DFT results

[Zn(CH3O3S)(H2O)5]⁺ cation in water, octahedral, singlet, ligand bound by 1 sulfuryl O; ligand, in any protonation state: methanesulfonate; ωB97M-V/SMD//B3LYP-D4 with no outer waters; IAO net charge q(Zn) 1.57 e; intrinsic atomic orbital charge on the methanesulfonate ligand -0.81 e; average IAO charge per water ligand 0.05 e; intrinsic atomic orbital (IAO) charge of the most positive hydrogen 0.436 e
amorphous Ga2O3 network, reaction Ga-O + H2O → Ga-OH + H-O of one molecule with one Ga-O bond, at one 1.84 Å bond picked as typical, with the attacked Ga bonded to 5 O, and the leaving O to 3 Ga at angles of 99° and 129° to the bond; r2SCAN on r2SCAN+rVV10 geometries (remark: barely checked against measurements; a learned potential made the glass; other bonds change too; probably about 0.2 eV too low, to judge by coupled cluster on molecules; the search is unsure in glasses with a metal; the attacked bond doesn't fully break); saddle-point energy (isolated molecule + pristine glass taken as zero) 1.27 eV
MgAg2In (Fm-3m), (001) top surface, current in that plane and perpendicular to [110], single crystal with fully diffuse surfaces; r2SCAN + a Boltzmann size-effect model (remark: not checked against measurements; its bulk resistivity comes from a calculation that missed its lab check; the lattice has imaginary phonons at 295 K in one or more functionals); line resistivity at 295 K (5 nm CD, aspect ratio 1) 32.7 uOhm cm; line resistivity at 295 K (10 nm CD, aspect ratio 1) 19.2 uOhm cm; line resistivity at 295 K (20 nm CD, aspect ratio 1) 12.4 uOhm cm
OH-terminated amorphous SiO2 (4.1 OH nm⁻²), reaction [C2H3O2]* + WCl5 → Cl* + [C2H3O2]WCl4 at a full inhibitor layer of acetic acid (bound by AcOH + OH* → C2H3O2* + H2O; 3.4 per nm²), 1.45 nm² cell, gas at 10 Pa; transition-state theory on HSE06-D3(BJ)//r2SCAN+rVV10 (remark: not checked against measurements; an unconfirmed saddle; one patch of a glass that a learned potential made; the slab has a lower form; with estimated vibrations); log10 of the site-normalised net rate (s⁻¹) at 250 °C, parallel reactions not considered -6.5; log10 of the site-normalised net rate (s⁻¹) at 400 °C, parallel reactions not considered -5.2; log10 of the site-normalised net rate (s⁻¹) at 550 °C, parallel reactions not considered -4.2
Ti(CH3CH(CH3)O)3(NH3) adsorbed on N/Ti-terminated TiN(100); rev-vdW-DF2; net QTAIM charge on the adsorbate -0.28 e; adsorption-induced work function change at a coverage of one adsorbate per 1.34 nm² -1.03 eV; highest harmonic wavenumber of the adsorbate 3377 cm^-1
InGaZnO4 quenched into the amorphous state at 270 K ps⁻¹, O atom (neighbours In at 2.09 Å (which has 3 O), In at 2.20 Å (5 O), In at 2.30 Å (6 O); 3.23 Å from the defect) at an O vacancy (charge 0; the missing O was bonded to 3 In and 1 Ga; nearest metals In at 1.5 Å, In at 2.1 Å, In at 2.4 Å, Ga at 2.8 Å and In at 3.7 Å); r²SCAN (remark: not checked against measurements; a learned potential made the glass; with the core hole its sign may differ); initial-state O 1s binding energy relative to the average for oxygen in the defect-free film -0.49 eV; initial-state O 1s core-level binding energy shift relative to the same atom in the defect-free structure -0.45 eV
GaAs (F-43m) with 6.25% of the Ga atoms replaced by Si (1.4×10²¹ cm⁻³), periodic array of neutral dopants, at the undoped r2SCAN lattice, no spin-orbit coupling; r²SCAN (remark: not checked against measurements; the sampled k-points may miss some valleys); height of the Fermi level above the conduction band bottom in the undoped crystal with the same free-electron density and a uniform neutralising background 0.868 eV
gaseous TeCl(NCO), name: chloro(isocyanato)tellurium; ωB97M-V//ωB97X-D3(BJ); Te 5p character of the vertically ionized orbital 76 %; Cl 3p character of the vertically ionized orbital 9 %; N 2p character of the vertically ionized orbital 7 %; O 2p character of the vertically ionized orbital 5 %; RMS radius of the orbital vacated by vertical ionization 1.9 Å
gaseous Hf(tBu)Cl3; PBE0-D3(BJ); coordination bond length Hf-C, central atom to ligand 2.174 Å; coordination bond length Hf-Cl, central atom to ligand 2.320 Å; IAO atomic charge at the Hf centre 1.27 e; central-atom Hf charge from Bader charge analysis 2.34 e
beta-SiC, vanadium-for-Si substitution, charge +1, no free-carrier scattering; HSE06 (partly with r2SCAN force constants) + T-matrix and Boltzmann transport (remark: the same calculation in r2SCAN missed its lab check on dopants that give free carriers; the defect's scattering is probably a little low; may not be converged in the phonon mesh; from a small supercell, whose images affect the defect strongly); κL at 300 K with 1 × 10¹⁷ defects/cm³ 540 W/m-K; lattice component of the thermal conductivity at 300 K with 1 × 10¹⁸ defects per cm³ 532 W/m-K; kL (300 K, defect conc. 1e19 cm⁻³) 474 W/m-K; phonon thermal conductivity at 300 K and a defect density of 1 × 10²⁰ cm⁻³ 300 W/m-K; phonon thermal conductivity at 300 K and a defect density of 1 × 10²¹ cm⁻³ 135 W/m-K
1.5×10²¹ cm⁻³ Ga-doped Si3Ge (P-4m2 host, Ge-site dopant fraction 12.5%), ordered alloy, periodic array of neutral dopants, at the undoped r2SCAN lattice, no spin-orbit coupling; LAK on r2SCAN geometries (remark: the same calculation in HSE06 missed its lab check); calculated energy gap change of the dopant-free host with an equal number of holes in a homogeneous neutralizing background 0.030 eV; hole effective mass from the plasma frequency (undoped host in jellium, same p) 0.391 m_0; unscreened ħω_p (undoped host, same hole concentration in jellium) 2.31 eV
near-interface oxygen vacancy in a-ZrO2/a-Al2O3, 4.1 Å into the amorphous ZrO2 from interface 2, at a site bonded to 3 Zr; HSE06 (remark: one site in one model; the glass itself may hold the carrier; not converged with the cell's size; a lower structure may be missing; this method missed its lab check); Fermi level above the amorphous ZrO2 VBM at which charge states +2 and 0 have equal formation energy 4.31 eV; conduction band minimum of amorphous ZrO2 minus the (+2/0) charge transition level 0.75 eV; Fermi level above the amorphous Al2O3 VBM at which charge states +2 and 0 have equal formation energy 3.93 eV; conduction band minimum of amorphous Al2O3 minus the (+2/0) charge transition level 1.51 eV
the gas-phase dissociation Si(OMe)2(OiPr)⁺ → Si(OMe)(OiPr)⁺ + OCH3; ωB97M-V//ωB97X-D3(BJ) (remark: not checked against measurements); dissociation energy at 0 K 5.22 eV
W (Im-3m), free-standing [100] nanowire (d = 1.27 nm), 25 atoms per repeat; RPBE on rescaled r2SCAN geometries (remark: not checked against measurements); energy per atom relative to the bulk crystal at 0 K 1.063 eV atom⁻¹; excess energy normalized by the nominal surface area at 0 K 3.32 J/m2
amorphous SiO2 with one OH group per six Si atoms (Si36O75H6 model), one HCl molecule, at one cell's lowest site, centred 3.1 Å from the nearest atom of the undisturbed glass, closest contact H to O 1.87 Å; r2SCAN+rVV10 (remark: not checked against measurements; the glass is a bond-switching model); solution energy (relative to the free gas, negative if bound) -0.43 eV; zero-point energy correction to the solution energy 0.05 eV
ABC-type thermal ALD of Rh on Rh(211) (A = [RhCl(CO)2]2, B = O2, C = H2), doses: 10 Pa for 2 s then 100 Pa for 10 s then 100 Pa for 10 s, with 5 s purges; a mean-field microkinetic model on optB88-vdW//rev-vdW-DF2 (worse than guessing on published processes) (remark: this model missed its lab check; every site acts as a step edge in the model; the model has no sink for the precursor's carbon, so any that stays limits growth; self-limited growth); net growth per cycle (GPC) of Rh at 100 °C 3.3 atoms/nm²; net growth per cycle (GPC) of Rh at 200 °C 8.6 atoms/nm²
a-InGaZnO (In:Ga:Zn = 3:1:2), O atom (bonded to 1 Ga and 2 Zn; to 1 In, 1 Ga and 2 Zn without the defect; 3.08 Å from the defect) at an O vacancy (charge 0; the missing O was bonded to 1 In, 1 Ga and 2 Zn; nearest metals In at 1.4 Å, Zn at 1.8 Å, Zn at 2.6 Å, Ga at 3.0 Å and Ga at 3.6 Å); r²SCAN (remark: not checked against measurements; a learned potential made the glass; with the core hole its sign may differ); initial-state O 1s binding energy relative to the average for oxygen in the defect-free film -0.48 eV; initial-state O 1s core-level binding energy shift relative to the same atom in the defect-free structure -0.26 eV
interstitial O2 molecule in a-InGaZnO of composition In:Ga:Zn = 3:2:1, at a site beside a void where it rests at charge 0 as a triplet O2 molecule, with O bonded to no metal, and O bonded to no metal; r²SCAN (remark: a learned potential made the glass; not checked against measurements, and a related check on crystals missed; one site in one model); (-2/0) transition level below the conduction band 0.10 eV; (-1/0) acceptor level below the conduction band 0.38 eV; (-2/-1) double acceptor level below the conduction band -0.18 eV
Si27C18O45H54 model of organosilicate glass (SiCOH) with a methyl-to-silicon ratio of 2:3, one CH4 molecule, at one cell's lowest site, centred 3.05 Å from the nearest atom of the undisturbed glass, closest contact H to H 2.53 Å, at rest; r2SCAN+rVV10 (remark: the glass is a bond-switching model); ω_harm of the guest (7th highest mode, fixed host) 1310 cm^-1; ω_harm of the guest (8th highest mode, fixed host) 1300 cm^-1; ω_harm of the guest (9th highest mode, fixed host) 1300 cm^-1; ω_harm of the guest (10th highest mode, fixed host) 170 cm^-1; ω_harm of the guest (11th highest mode, fixed host) 150 cm^-1; ω_harm of the guest (12th highest mode, fixed host) 140 cm^-1
aqueous conversion of [TeF4(H2O)] (square pyramidal, singlet) to [TeF4(H2O)2] (octahedral, singlet), balanced by liquid water; ωB97M-V/SMD//B3LYP-D4 with 12 explicit outer waters and a learned potential's vibrations (remark: not checked against measurements; unsure by about 10 kJ/mol); standard Gibbs energy difference (products − reactants) at 25 °C 33.0 kJ/mol
O-for-Te substitution in a freestanding 2H-phase MoTe2 monolayer; r2SCAN+rVV10+SOC (remark: such values missed their lab check); (-1/0) acceptor level above the valence band 1.22 eV; (-1/0) acceptor level below the conduction band -0.18 eV; (0/-1) charge transition level relative to the vacuum level -3.73 eV
elementary step SiH(CH3)2* + * → SiHCH3* + CH3* on Cu(111); harmonic transition-state theory on rev-vdW-DF2 (remark: this method missed its lab check on barriers); log10 kf(200 °C) in s⁻¹ -0.5; log10 kf(300 °C) in s⁻¹ 1.8; log10 kf(400 °C) in s⁻¹ 3.4; log10(k_rev/s⁻¹) at 300 °C, per site at unit coverages 9.0
SiH3I adsorbed on Si/Ti-terminated C54-TiSi2(131) (axes a < b < c); optB88-vdW//rev-vdW-DF2 (remark: the same calculation in rev-vdW-DF2 missed its lab check on binding energies; some starts fell apart, so it may be short-lived); free energy of adsorption with harmonic vibrational contributions at 200 °C and 10 Pa -0.46 eV; free energy of adsorption with harmonic vibrational contributions at 300 °C and 10 Pa -0.20 eV; free energy of adsorption with harmonic vibrational contributions at 400 °C and 10 Pa 0.05 eV
otherwise clean Si(001)-2×1, reaction SiHCl2* → SiHCl* + Cl* (decomposition of an adsorbed fragment; the group's Cl moves to a surface Si atom that is three or more bonds from its site, and its Si atom bonds to a surface Si atom that is two bonds from its site) at the two atoms of one dimer (Si-SiHCl2 and Si-H), 2.36 nm² cell; r2SCAN+rVV10; d(Cl–Si) at the TS (bond formed) 2.27 Å; transition-state interatomic distance of the Si–Si bond made in the reaction 3.14 Å; TS bond length of the Si–Cl bond that is cleaved 2.55 Å; lower bound on the imaginary frequency of the transition state 187 cm^-1
Sr adatom on free-standing graphene with a divacancy having 4 edge C atoms substituted by N, at the transition state for passing through; r2SCAN+rVV10; magnitude of z relative to the sheet midplane 0.00 Å; net Bader charge of Sr 1.59 e; Sr magnetic moment (Hirshfeld) 0.00 Bohr magnetons; N↑ − N↓ 0 Bohr magnetons; shortest Sr–N distance d_min 2.26 Å; shortest Sr–C distance d_min 2.73 Å
bixbyite In2O3, Ca_In defect, charge 0, spin 1/2, on the In site with 6 O at a mean 2.18 Å, about C1 symmetry, nucleus: In with 6 O at 2.12 to 2.24 Å, 2.23 Å from the atom with the most spin; r2SCAN on HSE06 geometries (remark: a lower, rearranged state exists; the isotropic part lacks core polarization); isotropic part of the ¹¹⁵In hyperfine interaction -68.3 MHz; axial hyperfine parameter b for indium-115 (with A∥ = a + 2b) -2.79 MHz
charge-compensated Al/Ge co-doped polar orthorhombic Hf0.5Zr0.5O2 (Pca2_1) with Al on 12.5% and Ge on 6.25% of cation sites and vacancies on 3.12% of O sites, stress-free, one quasi-random Hf13Zr13Al4Ge2O62 cell, uniform polarization reversal through the tetragonal structure; r2SCAN+rVV10 (remark: not checked against measurements; the polar phase is strongly distorted; the tetragonal structure is distorted; the reversed state isn't stable); barrier toward the tetragonal phase 12.3 meV per formula unit
gas-phase dissociative ionization e⁻ + SnF4(PMe3) → SnF4 + PMe3⁺ + 2 e⁻; PBE0-D3(BJ)//ωB97X-D3(BJ) (remark: not checked against measurements); 0 K thermochemical limit for the reaction 9.07 eV
an isolated pair of neutral Ca and La atoms, lowest electronic state found, relative to the separate atoms; scalar-relativistic ωB97M-V (remark: not checked against measurements); pair potential V(r) at r = 0.25 Å 11357.9 eV; pair potential V(r) at r = 0.3 Å 7293.3 eV; pair potential V(r) at r = 0.35 Å 4923.8 eV; pair potential V(r) at r = 0.4 Å 3469.5 eV; pair potential V(r) at r = 0.45 Å 2531.3 eV; pair potential V(r) at r = 0.5 Å 1874.4 eV
SiH4* dissociation to SiH3* + H* on O/Ru(0001) with 7.9 O atoms/nm², 1.02 nm² cell; RPBE//rev-vdW-DF2 (remark: it may split as it lands); activation energy from the adsorbed reactant 0.00 eV
aqueous half-reaction [CrCl(H2O)5]²⁺ + e⁻ ⇌ [CrCl(H2O)4]⁺ + H2O; ωB97M-V/C-PCM//B3LYP-D4 with no outer waters and a literature proton hydration energy (remark: the same calculation in ωB97M-V/SMD missed its lab check); E°_red (vs. SHE) 0.70 V
amorphous TiO2 with 4.1 OH per nm², TiCl4 adsorbed on a full inhibitor layer of aniline (bound by aniline + OH* → C6H6N* + H2O; 2.7 per nm²), less one molecule per cell,, 1.46 nm² cell, gas at 10 Pa; transition-state theory on optB88-vdW//r2SCAN+rVV10 (remark: not checked against measurements; one patch of a glass that a learned potential made; with estimated vibrations); log10 of the fractional coverage of physisorbed or chemisorbed intact molecules in equilibrium with the gas at 250 °C, not counting reactions 0.0